Computed values

Compound; Symmetry; System; measured; Method; Remark; Result
orthorhombic La₂Au₄Ag₃; No. 69; -; -; r²SCAN+SOC; -; DOS near E_F (about ±0.2 eV) 0.505 states/eV per atom
monoclinic Fe₄B₃; No. 15; (001) surface, thickness t = 3.7 Å; -; DFT-LDA; doubtful: it includes the strain energy of another functional's geometry; surface energy γ 4.06 J/m²
monoclinic In₅P₃S₃; No. 6; substitutional Zn on the In site (next to 1 P and 3 S), substituted fraction x = 1/15; -; PET-OMat-S (machine-learned potential); -; substitution energy 0.51 eV
tetragonal Hf₂MoRu; No. 123; -; -; PET-OMat-S (machine-learned potential); -; volume per atom 17.6 Å³/atom
NaScGe₂O₆ pyroxene; -; (001) surface, thickness t = 8.0 Å; -; DFT (PBEsol); -; calculated min. direct gap 1.785 eV
orthorhombic Pb₄SnTe₅; No. 71; -; -; DFT (PBEsol); -; Debye temperature from elastic wave velocities 193.0 K
ZrTi2InB; P2/m; -; -; r2SCAN meta-GGA; -; "lattice parameter along the a axis 4.367 Å; lattice parameter b 4.367 Å; unit-cell edge length c 4.598 Å"
HfCoGe2; P4/nmm; Ti substituting for Hf, 1 in 8; -; HSE06 hybrid DFT; -; substitution energy 0.49 eV
tetragonal VFe₄Al₃; No. 123; substitutional Pt on the Fe site (14-fold site), substituted fraction x = 1/16; -; DFT (PBEsol); -; "lattice parameter along the a axis 2.850 Å; unit-cell edge length c 11.41 Å; avg. dopant–NN distance (14 neighbors) 2.676 Å; per-atom volume change ΔV/V_0 1.537 %"
cubic CrIr₃; No. 221; (311) surface, thickness t = 3.4 Å; -; r2SCAN meta-GGA; doubtful; "DOS near E_F (about ±0.2 eV) 1.059 states/eV per atom; spin polarization near the Fermi level 28.51 %; maximum spin magnetic moment on a single atom 3.261 μB"
monoclinic ordered Sn₀.₅Si₂.₅N₄; No. 6; neutral vacant Si site (site 2 of 5), 28-atom simulation cell; -; HSE06 hybrid DFT; -; "calculated largest eigenvalue gap in the neighborhood of the Fermi level 3.149 eV; calculated energy separation between the highest filled and lowest empty states 3.149 eV"
tetragonal CdZn₄S₃Se₂; No. 119; -; -; r2SCAN meta-GGA; -; formation energy -0.88 eV/atom
Ag2Ga3Sn3; C222; -; -; DFT (PBEsol); -; calculated energy gap 0.00 eV
tetragonal MgNiSi; No. 129; (100) surface, thickness t = 7.7 Å; -; WC; -; surface energy γ 1.47 J/m²
monoclinic PtNiZn₃; No. 15; (001) surface, thickness t = 4.3 Å; -; r2SCAN meta-GGA; -; E_vac − E_F 4.62 eV
orthorhombic Ti₃Ru₃Ni₂Al₂; No. 38; -; -; WC; -; DOS near E_F (about ±0.2 eV) 0.665 states/eV per atom
monoclinic carborundum (SiC); No. 8; (010) surface, thickness t = 5.9 Å; SiC (phase not stated): electron affinity 4 eV; DFT (PBEsol); -; electron affinity (EA) 4.64 eV
monoclinic Ca₂PbSnO₆; No. 14; (010) surface, thickness t = 8.7 Å; -; AM05; -; electron affinity (EA) 4.94 eV
orthorhombic HfTi₂C; No. 65; (100) surface, thickness t = 9.2 Å; -; BLYP; doubtful: it includes the strain energy of another functional's geometry; surface energy γ 1.58 J/m²
trigonal Ge₂Sb₂Se₅; No. 164; -; -; r²SCAN+rVV10; -; volume per atom 24.9 Å³/atom
Y5RuAg4; -; (101) film, about 10 Å thick (on the ordered crystal's own axes), with Au for the outermost Ag; -; DFT (PBEsol); -; "mean NN distance 2.918 Å; distance between the outermost atomic planes 9.547 Å; distance from a substituted site to the nearest host atom in the film 2.900 Å"
trigonal Ta₂WCo₉; No. 164; -; -; PET-OMat-S (machine-learned potential); -; formation energy -0.18 eV/atom
hexagonal Ti₄AuC₂As; No. 187; substitutional Cu on the Au site, substituted fraction x = 1/4; -; rMS-RPBEl; doubtful: it includes the strain energy of another functional's geometry; substitution energy 1.04 eV
ThFe2Ge2; I4/mmm; (101) surface, 3.8 Å film; -; rVV10; -; magnetic moment per atom 0.79 Bohr magnetons per atom